First-principles data

gaseous HfF4(py), name: tetrafluoro(pyridine)hafnium
functional: G0W0@ωB97X-D3(BJ)//ωB97X-D3(BJ)
remark: not checked against measurements
E_B of occupied level 19 (numbered from the HOMO, degenerate levels grouped): 30.4 eV
E_B of occupied level 20 (numbered from the HOMO, degenerate levels grouped): 35.0 eV
E_B of occupied level 21 (numbered from the HOMO, degenerate levels grouped): 35.7 eV